First-principles data

When an In atom (bonded to 6 O; 3.24 Å from the defect) at interstitial H (charge -1; as H on metal; nearest metals In at 1.9 Å, In at 1.9 Å, In at 3.2 Å, In at 3.2 Å and In at 3.5 Å) in indium zinc oxide (amorphous, 5 In per 1 Zn) is calculated with DFT (r2SCAN) (remark: not checked against measurements; a learned potential made the glass; usually not the lowest form at this charge; includes a lasting rearrangement of the glass; without the cell's charged background, about 0.2 eV higher per unit of positive charge; with the core hole its sign may differ), the initial-state In 1s binding-energy shift (relative to its element's mean in the defect-free film) is 0.22 eV and the initial-state In 1s binding-energy shift (relative to the same atom without the defect) is 0.01 eV.

When an In atom (bonded to 6 O; 3.61 Å from the defect) at interstitial H (charge -1; as H on metal; nearest metals Ga at 1.8 Å, In at 1.9 Å, In at 3.0 Å, In at 3.6 Å and In at 3.7 Å) in amorphous In-Ga oxide (In:Ga = 1:1) is calculated with DFT (r2SCAN) (remark: not checked against measurements; a learned potential made the glass; usually not the lowest form at this charge; includes a lasting rearrangement of the glass; without the cell's charged background, about 0.2 eV higher per unit of positive charge; with the core hole its sign may differ), the initial-state In 1s binding-energy shift (relative to its element's mean in the defect-free film) is 0.07 eV and the initial-state In 1s binding-energy shift (relative to the same atom without the defect) is 0.02 eV.